Calculated properties

Pb$_{4}$Mg$_{4}$S$_{7}$Se [Cm], -0.5% (100) biaxial strain; CHGNet 0.3.0 (machine-learned potential) (remark: doubtful: it relaxed to a cell whose proportions differ from the given one's by over 8%); energy difference ΔE with respect to the unstrained lattice: 0.078 meV per atom; direction-averaged in-plane stress σ$_{ip}$ (positive for tension): -0.077 GPa
Zr$_{4}$S$_{5}$Se$_{3}$, two-dimensional (2D) nanosheet; DFT-PBEsol; lattice constant a: 3.676 angstrom; b-axis length: 12.71 angstrom; average nearest-neighbour interatomic distance: 2.576 angstrom; vertical distance between the top and bottom atoms: 3.291 angstrom; min. S–1NN distance: 2.537 angstrom; longest S bond length in the first coordination shell: 2.555 angstrom
BiScAl$_{2}$O$_{6}$ [P2$_{1}$/c], keeping the LuScAl$_{2}$O$_{6}$ lattice; DFT-PBEsol; average electron effective mass: 0.63 m₀
WC-type MoP, uniaxial strain ∥ [11$\bar{2}$0]: -3%, transverse dimensions constant; DFT-PBEsol; average nearest-neighbour interatomic distance: 2.413 angstrom; min. P–1NN distance: 2.413 angstrom; longest P bond length in the first coordination shell: 2.425 angstrom
CuSnO2 [P4mm], +1.5% biaxial strain in the (001) plane; DFT (LDA) (remark: doubtful); electronic density of states near the Fermi level (within about 0.2 eV): 0.426 states/eV per atom; average Fermi velocity: 3.441 10⁵ m/s
HfZrO$_{4}$ [P$\bar{4}$m2], -0.75% (001) biaxial strain; DFT-PBE; low-frequency dielectric constant: 80.1; vs lab value: Hf0.5Zr0.5O2 (alloy): static permittivity 61 (10 nm film, 1 kHz, zero bias, oxygen-deficient (0.1 s ozone dose), mixed orthorhombic/tetragonal, small-signal capacitance)
Pt$_{2}$GeSi [Pmma]; DFT (LDA); electronic density of states near the Fermi level (within about 0.2 eV): 0.186 states/eV per atom
ScAlN2 [R-3m]; r2SCAN+D3(BJ)-ATM; frequency of the lowest Γ-point optical mode (negative values denote imaginary frequencies): 224.4 cm^-1; ⟨ε$_{∞}$⟩: 7.127
BaNbAg$_{2}$Sb$_{4}$ [P4mm]; DFT-PBEsol; ΔE$_{f}$: -0.17 eV/atom
In$_{6}$P$_{5}$As [Pm]; DFT-PBEsol; min. In–1NN distance: 2.536 angstrom; longest In bond length in the first coordination shell: 2.619 angstrom
Co$_{2}$Al$_{3}$ [R$\bar{3}$m]; EAM (force field) (remark: doubtful: it relaxed to a cell whose proportions differ from the given one's by over 8%); shear modulus (VRH average): 43.43 GPa; Young's modulus (Voigt–Reuss–Hill average): 112.6 GPa; elastic constant C$_{11}$: 155.1 GPa; elastic constant C$_{12}$: 63.33 GPa; elastic constant C$_{13}$: 55.17 GPa; elastic constant C$_{33}$: 170.4 GPa
HgZn3S4 [P3m1], +1.5% biaxial strain in the (0001) plane, other dimensions held; DFT-PBEsol; directionally averaged hole effective mass (harmonic mean): 0.340 m₀